Computed values

* monoclinic Ca1 S4 Sn1 Sr2 (P2/m): r2SCAN magnetization M 0.0 μB per atom
* rhombohedral O6 Pb3 W1 (R3): r2SCAN+rVV10 magnetization M 0.0 μB per atom
* monoclinic Ra1 Te2 (C2/c): r2SCAN magnetization M 0.0 μB per atom
* PbNbS2 (P63/mmc): r2SCAN+rVV10 magnetization M 0.0 μB per atom
* KCrF3 (P3121): PBE magnetization M 0.8 μB per atom
* monoclinic Hf1 O5 Y2 (C2/c): HSE06 magnetization M 0.0 μB per atom
* orthorhombic As3 Cs1 Fe1 Mn3 (Pmm2): r2SCAN+rVV10 (remark: the magnetic order is undecided) magnetization M 0.0 μB per atom
* tetragonal Ge1 Mn1 Ru2 (P4/mmm): r2SCAN (remark: the magnetic order is undecided) magnetization M 0.8 μB per atom
* ZrNBr (R-3m): r2SCAN+D3 magnetization M 0.0 μB per atom
* rhombohedral Pt1 S1 Sn1 (R3): r2SCAN+rVV10 magnetization M 0.0 μB per atom
* rhodochrosite (MnCO3) (R-3c): r2SCAN+U magnetization M 0.0 μB per atom
* monoclinic Pd7 Se2 (P2_1/c): r2SCAN magnetization M 0.0 μB per atom
* t-HfO2: PBE magnetization M 0.0 μB per atom
* tetragonal Ba1 Ca1 Co2 O5 (P4mm): r2SCAN+U magnetization M 0.1 μB per atom
* tetragonal Ac1 Al2 Ge2 (I4/mmm): r2SCAN magnetization M 0.0 μB per atom
* InTaO3 (R-3): r2SCAN magnetization M 0.0 μB per atom